DFT results

## RuNiAl2 [P4/mmm]
PET-OMat-S (machine-learned potential) results
formation energy: -0.69 eV/atom